When Sr2YFe3O8 (P4/mmm) is calculated with r²SCAN+U, the maximum local magnetic moment is 3.83 μ_B, the spontaneous magnetization is 0.00 T and the E(lowest non-FM order) − E(FM) is -279 meV per magnetic atom. We ran r2SCAN meta-GGA on Fe2BeAl3 (Fd-3m) and found that its maximum local magnetic moment is 2.12 μ_B, its spontaneous magnetization is 0.00 T, its absolute DOS spin polarization at EF is 0.00 % and its E(lowest non-FM order) − E(FM) is -75 meV per magnetic atom. When LiMnS2 (C2/m) is calculated with r2SCAN meta-GGA (remark: the magnetic order is undecided), the maximum local magnetic moment is 3.60 μ_B, the spontaneous magnetization is 0.00 T and the absolute DOS spin polarization at EF is 0.00 %. We ran r2SCAN meta-GGA on Sc3CrC3 (Cmcm) (remark: the magnetic order is undecided) and found that its maximum local magnetic moment is 0.07 μ_B, its spontaneous magnetization is 0.07 T, its absolute DOS spin polarization at EF is 14 % and its E(lowest non-FM order) − E(FM) is 2 meV per magnetic atom. When Ni2PtGa (I-4m2) is calculated with r2SCAN meta-GGA (remark: the magnetic order is undecided), the maximum local magnetic moment is 0.62 μ_B, the spontaneous magnetization is 0.23 T, the absolute DOS spin polarization at EF is 75 % and the E(lowest non-FM order) − E(FM) is 2 meV per magnetic atom. We ran r2SCAN meta-GGA on Co4Sc3GaCr4O16 (P2) and found that its maximum local magnetic moment is 2.42 μ_B, its spontaneous magnetization is 0.00 T and its E(lowest non-FM order) − E(FM) is -65 meV per magnetic atom. When BaMn2AsN (Cmcm) is calculated with r2SCAN meta-GGA, the maximum local magnetic moment is 3.35 μ_B, the spontaneous magnetization is 0.00 T and the E(lowest non-FM order) − E(FM) is -440 meV per magnetic atom. We ran r²SCAN+U on La7Ni8ScO16(O2)8 (P1) (remark: the magnetic order is undecided) and found that its maximum local magnetic moment is 0.98 μ_B and its E(lowest non-FM order) − E(FM) is -4 meV per magnetic atom. We ran r2SCAN meta-GGA on Na2Ti4Nb4VN11 (R-3m) (remark: the magnetic order is undecided) and found that its maximum local magnetic moment is 1.45 μ_B, its spontaneous magnetization is 0.00 T and its absolute DOS spin polarization at EF is 0.00 %. We ran r²SCAN+U on TiV19O20 (P-1) and found that its maximum local magnetic moment is 2.20 μ_B, its spontaneous magnetization is 0.03 T and its E(lowest non-FM order) − E(FM) is -313 meV per magnetic atom. We ran r²SCAN+rVV10 on GdO (P63/mmc) and found that its maximum local magnetic moment is 7.08 μ_B, its spontaneous magnetization is 0.00 T, its absolute DOS spin polarization at EF is 0.00 % and its E(lowest non-FM order) − E(FM) is -216 meV per magnetic atom. We ran r²SCAN+U on Ga3CrO6 (I-4m2) and found that its maximum local magnetic moment is 2.42 μ_B, its spontaneous magnetization is 0.00 T and its E(lowest non-FM order) − E(FM) is -8 meV per magnetic atom. When TaCo5 (Pmmn) is calculated with r2SCAN meta-GGA (remark: the magnetic order is undecided), the maximum local magnetic moment is 1.81 μ_B, the spontaneous magnetization is 1.13 T, the absolute DOS spin polarization at EF is 40 % and the E(lowest non-FM order) − E(FM) is 2 meV per magnetic atom. We ran r2SCAN meta-GGA on CoZn (P4/mmm) and found that its maximum local magnetic moment is 1.82 μ_B, its spontaneous magnetization is 0.00 T, its absolute DOS spin polarization at EF is 0.00 % and its E(lowest non-FM order) − E(FM) is -34 meV per magnetic atom. When tetragonal Zr2Fe is calculated with r2SCAN meta-GGA, the maximum local magnetic moment is 2.27 μ_B, the spontaneous magnetization is 0.32 T, the absolute DOS spin polarization at EF is 28 % and the E(lowest non-FM order) − E(FM) is 16 meV per magnetic atom. When Y3PuGe3 (C2) is calculated with r2SCAN meta-GGA, the maximum local magnetic moment is 4.90 μ_B, the spontaneous magnetization is 0.00 T, the absolute DOS spin polarization at EF is 0.00 % and the E(lowest non-FM order) − E(FM) is -12.5 meV per magnetic atom. We ran r2SCAN meta-GGA on HfNbC (P3m1) (remark: the magnetic order is undecided) and found that its maximum local magnetic moment is 0.12 μ_B, its spontaneous magnetization is 0.15 T and its absolute DOS spin polarization at EF is 32 %. We ran r2SCAN meta-GGA on MnCoPtSn (Pmmn) and found that its maximum local magnetic moment is 3.89 μ_B, its spontaneous magnetization is 1.06 T, its absolute DOS spin polarization at EF is 41 % and its E(lowest non-FM order) − E(FM) is 23 meV per magnetic atom. We ran r2SCAN meta-GGA on Mg2Cr8Pd9Pt4Ag (P4/mmm) and found that its maximum local magnetic moment is 3.20 μ_B, its spontaneous magnetization is 0.00 T, its absolute DOS spin polarization at EF is 0.00 % and its E(lowest non-FM order) − E(FM) is -331 meV per magnetic atom. We ran r²SCAN+rVV10 on La5Se4S4 (I-4) (remark: the magnetic order is undecided) and found that its maximum local magnetic moment is 0.17 μ_B, its spontaneous magnetization is 0.03 T, its absolute DOS spin polarization at EF is 100 % and its E(lowest non-FM order) − E(FM) is 1 meV per magnetic atom. We ran r2SCAN meta-GGA on GdGe39SbTe8Se31 (P1) (remark: the magnetic order is undecided) and found that its maximum local magnetic moment is 7.02 μ_B, its spontaneous magnetization is 0.04 T and its E(lowest non-FM order) − E(FM) is 0.0 meV per magnetic atom. We ran r2SCAN meta-GGA on Zr2TiSi (P42/n) and found that its maximum local magnetic moment is 0.89 μ_B, its spontaneous magnetization is 0.00 T, its absolute DOS spin polarization at EF is 0.00 % and its E(lowest non-FM order) − E(FM) is -35.1 meV per magnetic atom. We ran r2SCAN meta-GGA on Co12Ni12IrAu8 (P-3) (remark: the magnetic order is undecided) and found that its maximum local magnetic moment is 1.99 μ_B, its spontaneous magnetization is 0.87 T, its absolute DOS spin polarization at EF is 54 % and its E(lowest non-FM order) − E(FM) is 0.0 meV per magnetic atom. When Sr7Cu16ZnO24 (P1) is calculated with r2SCAN meta-GGA, the maximum local magnetic moment is 0.53 μ_B and the spontaneous magnetization is 0.00 T.